Computed values

crystal; space group; system; method; electronic density of states near the Fermi level (within about 0.4 eV) [states/eV per atom]
MoW2Ta; Pmmm; point defect V(W)[0] (next to 4 Ta and 4 W), 32 atoms per supercell; LAK; 0.546
Mg2La3In; C2/m; Hg substituting for In, 1 in 4; DFT-LDA; 1.032